When HfO5W (space group Pc) is calculated with DFT (PBE), the minimum distance from W to its nearest neighbors is 1.790 angstrom and the longest W–X distance (X = first-shell neighbor) is 2.106 angstrom.

We ran DFT (PBE) on ordered W0.5Mo0.5O3 (space group P4mm) (pressurized to 6 GPa) (remark: doubtful) and found that its minimum distance from W to its nearest neighbors is 1.769 angstrom.

We ran DFT (PBEsol) on ordered W0.25Mo0.75N (space group P2/m) and found that its minimum distance from W to its nearest neighbors is 2.155 angstrom and its longest W–X distance (X = first-shell neighbor) is 2.156 angstrom.

We ran PBE+D3(BJ) on S4TaW (space group Cm) and found that its minimum distance from W to its nearest neighbors is 2.405 angstrom and its longest W–X distance (X = first-shell neighbor) is 2.427 angstrom.